crystal & space group & system & functional & remark & result \\
\hline
Y₂TiMoCSi₂ & Cm, #8 & - & r2SCAN meta-GGA & - & DOS within ~0.2 eV of E_F 0.558 states/eV per atom \\
PdCu₂Te₆ & P3̄1m, #162 & +1.5% biaxial strain parallel to (0001) & GGA-PBEsol & - & DOS within ~0.2 eV of E_F 0.516 states/eV per atom; strain energy E_s 3.367 meV per atom; mean in-plane stress σ_∥ (positive = tensile) 1.597 GPa \\
Nb₅Se₄ & I4/m, #87 & - & HSE06 hybrid DFT & - & DOS within ~0.2 eV of E_F 0.401 states/eV per atom \\
TaCo₄Au & F4̄3m, #216 & ferromagnetic configuration & HSEsol & - & DOS within ~0.2 eV of E_F 0.499 states/eV per atom; spin polarization ratio near the Fermi energy -30.17 %; maximum site-projected spin moment 1.948 Bohr magnetons \\
MgInVCl₆ & P312, #149 & - & GGA-PBEsol & - & DOS within ~0.2 eV of E_F 0.701 states/eV per atom; spin polarization ratio near the Fermi energy 100 %; maximum site-projected spin moment 1.884 Bohr magnetons \\
Zr₂NiAu & Pmc2₁, #26 & - & DFT-LDA & - & DOS within ~0.2 eV of E_F 0.988 states/eV per atom \\
Ag₂InSbSe₄ & I4̄m2, #119 & +1% biaxial strain parallel to (001) & GGA-PBEsol & - & DOS within ~0.2 eV of E_F 0.273 states/eV per atom; strain energy E_s 1.995 meV per atom; mean in-plane stress σ_∥ (positive = tensile) 1.459 GPa \\
BaZnSb₂ & P4/nmm, #129 & - & r²SCAN+rVV10 & - & DOS within ~0.2 eV of E_F 0.129 states/eV per atom \\
Ba₂Au₆In & Fm3̄m, #225 & - & DFT-LDA & doubtful & DOS within ~0.2 eV of E_F 0.269 states/eV per atom \\
Zr₃Al₄ & Immm, #71 & - & r2SCAN meta-GGA & - & DOS within ~0.2 eV of E_F 0.379 states/eV per atom \\
Nb₃B₄ & Immm, #71 & +1.6% biaxial strain parallel to (010) & rev-vdW-DF2 & - & DOS within ~0.2 eV of E_F 0.298 states/eV per atom \\
NbCo₄Pt & F4̄3m, #216 & -1.5% biaxial strain parallel to (001) & HSE06 hybrid DFT & - & DOS within ~0.2 eV of E_F 0.348 states/eV per atom; spin polarization ratio near the Fermi energy -58.38 %; maximum site-projected spin moment 2.055 Bohr magnetons \\
PdCo₃SiGe₃ & Cm, #8 & - & GGA-PBEsol & - & DOS within ~0.2 eV of E_F 0.555 states/eV per atom \\
Nb₄Al & Fmmm, #69 & -0.75% strain applied along the [001] axis & DFT-LDA & - & DOS within ~0.2 eV of E_F 0.982 states/eV per atom \\
Ag₃Pd₃InSb & Imm2, #44 & under biaxial strain of +2.4% in the (010) plane, other dimensions fixed & rev-vdW-DF2 & - & DOS within ~0.2 eV of E_F 0.389 states/eV per atom \\
MoPt₃Cu₂ & P4/mmm, #123 & -1% biaxial strain parallel to (001) & r²SCAN-L & doubtful & DOS within ~0.2 eV of E_F 0.598 states/eV per atom \\
Zr2TaNbGe2 & Immm & -2.4% biaxial strain in the (001) plane & BEEF-vdW & doubtful: the average over energy may be far from the value at the Fermi level itself, and can even change the other way & DOS within ~0.2 eV of E_F 0.454 states/eV per atom \\
FePt₂Ga & I4/mmm, #139 & +1% strain applied along the [001] axis & OFR2 & - & DOS within ~0.2 eV of E_F 0.403 states/eV per atom; ⟨v_F⟩ 5.451 10⁵ m/s; spin polarization ratio near the Fermi energy -38.51 %; maximum site-projected spin moment 2.989 Bohr magnetons \\
B2 TiRu & Pm-3m & -1.5% uniaxial strain along [111], other dimensions held & r2SCAN meta-GGA & - & DOS within ~0.2 eV of E_F 0.233 states/eV per atom; ⟨v_F⟩ 7.101 10⁵ m/s; strain energy E_s 4.194 meV per atom; axial stress under uniaxial loading (tensile positive) -5.485 GPa \\
MnFeCo₂Ni & Fmm2, #42 & -1.2% biaxial strain parallel to (001) & GGA-PBEsol & - & DOS within ~0.2 eV of E_F 1.475 states/eV per atom; spin polarization ratio near the Fermi energy -16.80 %; maximum site-projected spin moment 2.184 Bohr magnetons; strain energy E_s 4.107 meV per atom; mean in-plane stress σ_∥ (positive = tensile) -5.397 GPa \\
TaV₂Ge₂ & P4/mbm, #127 & +1% strain applied along the [100] axis & LAK & - & DOS within ~0.2 eV of E_F 0.645 states/eV per atom; strain energy E_s -2.256 meV per atom; axial stress under uniaxial loading (tensile positive) -1.070 GPa \\
Hf₂Zr₂CN₃ & P3m1, #156 & - & DFT-LDA & - & DOS within ~0.2 eV of E_F 0.262 states/eV per atom \\
InAl₄N₂As₃ & I4̄m2, #119 & - & GGA-PBEsol & - & DOS within ~0.2 eV of E_F 0.130 states/eV per atom; shear modulus (VRH average) 33.96 GPa; Young's modulus E in the Hill approximation 91.07 GPa; elastic modulus C11 140.8 GPa; elastic modulus C12 84.89 GPa; elastic modulus C13 80.71 GPa \\
Ag7Sn2 & P-3m1 & - & GGA-PBEsol & - & DOS within ~0.2 eV of E_F 0.241 states/eV per atom \\
BaPdIrSi2 & I-4m2 & - & SCAN+rVV10 & - & DOS within ~0.2 eV of E_F 0.518 states/eV per atom \\
PdNiGe₂ & P2₁/m, #11 & - & BEEF-vdW & - & DOS within ~0.2 eV of E_F 0.360 states/eV per atom \\
Ta₃NbW₂Ag₂ & Pmm2, #25 & external pressure of 12 GPa & HSE06 hybrid DFT & - & DOS within ~0.2 eV of E_F 0.678 states/eV per atom \\
MgSc₄Al₅ & P4/mmm, #123 & +1.5% biaxial strain parallel to (001) & r2SCAN meta-GGA & - & DOS within ~0.2 eV of E_F 0.514 states/eV per atom; strain energy E_s 1.542 meV per atom; mean in-plane stress σ_∥ (positive = tensile) 0.932 GPa \\
LiMoPO & Pmma, #51 & +1.2% biaxial strain parallel to (100) & HSE06 hybrid DFT & - & DOS within ~0.2 eV of E_F 0.282 states/eV per atom \\
TiRuRhTl & F4̄3m, #216 & with the lattice vectors of TiRuRhAl & r2SCAN meta-GGA & - & DOS within ~0.2 eV of E_F 0.142 states/eV per atom; shear modulus (VRH average) 119.1 GPa; Young's modulus E in the Hill approximation 322.7 GPa; elastic modulus C11 480.6 GPa; elastic modulus C12 313.3 GPa; elastic modulus C44 151.0 GPa \\
Au2Ag6Bi & Immm & at 3 GPa & HSE06 hybrid DFT & doubtful: the k-mesh, or the interpolation on it, may be too coarse & DOS within ~0.2 eV of E_F 0.209 states/eV per atom \\
In3As2Sb & P-3m1 & +1.2% uniaxial strain along [0001] & r2SCAN meta-GGA & - & DOS within ~0.2 eV of E_F 0.442 states/eV per atom; strain energy E_s 0.726 meV per atom; axial stress under uniaxial loading (tensile positive) 0.853 GPa \\